Computed values

With HSE06-D3(BJ)//r2SCAN+rVV10, we obtain for the reaction Si-H* + Zr(MeCp)2Me(OMe) → Si-Zr(MeCp)2(OMe)* + CH4 (ligand exchange on a hydrogen-ended surface) on H-terminated Si(100)-(2×1) with one H per dimer atom (periodic cell with a 1.18 nm² cross section) (remark: its k-points omit Γ, so the gap may be too wide) a computed thin-slab E_g including surface states prior to reaction of 2.12 eV, a position of the slab's highest filled level on the vacuum scale prior to the reaction step of -5.50 eV, a slab LUMO energy relative to vacuum before the reaction step of -3.38 eV, a computed band gap of the thin slab after the reaction step (surface states included, any gas-phase product removed) of 2.10 eV, a highest occupied level of the slab relative to the vacuum level after the reaction and removal of any gaseous product of -4.26 eV and a lowest unoccupied energy level of the product slab with respect to vacuum, without any gaseous by-product of -2.16 eV. With HSE06-D3(BJ)//r2SCAN+rVV10, we obtain for the etch step (*O)HfF3 + H2O(g) → *OH + HfF3(OH)(g) (H2O breaking the last Hf-O back bond; once the site has reacted with 2 HF; Hf in place of the reacting Si atom; the site also has a dative bond to *OH) on α-cristobalite SiO2(101) with 4.9 single silanols per nm² (1.63 nm² cell) (remark: the reference surface relaxed to a lower form) a computed E_g of the thin slab before reaction, surface states included of 7.76 eV, a vacuum-referenced highest occupied eigenvalue of the slab prior to the step of -9.44 eV, a lowest unoccupied level of the slab relative to the vacuum level before reaction of -1.68 eV, a computed band gap E_g of the thin slab after reaction (surface states included, any gas-phase product removed) of 7.59 eV, a highest occupied energy level of the slab relative to vacuum after the reaction step and removal of any gaseous product of -9.07 eV and a vacuum-aligned lowest unoccupied level of the product slab, free of gaseous products of -1.47 eV.